Ga vacancy near the Al2O3/Ga-terminated GaAs(001) interface, 0.8 Å from interface 1 toward the GaAs bulk, top cation-terminated (001) GaAs/Al2O3 boundary, bonds to 2 As + 2 O by HSE06 (remark: one site in one model; one charge is only metastable; this method missed its lab check) -> transition level above valence band of GaAs (0/-1) -0.09 eV, transition level below conduction band of GaAs (0/-1) 1.34 eV, transition level above valence band of amorphous Al2O3 (0/-1) 2.67 eV, transition level below conduction band of amorphous Al2O3 (0/-1) 2.76 eV, transition level above valence band of GaAs (-2/-3) 1.28 eV, transition level below conduction band of GaAs (-2/-3) -0.03 eV